Task: estimate the DFT-r2SCAN result for interstitial H near the interface of SiO2 on Si(001) (model 2) (0.1 Å into the Si from interface 2, bonded to 2 Si at charge +1, bonded to 1 Si at charge -1) (remark: one site in one model; one charge is only metastable; the same calculation in HSE06 missed its lab check).
Answer: ε(0/-1) − E_VBM, Si 0.93 eV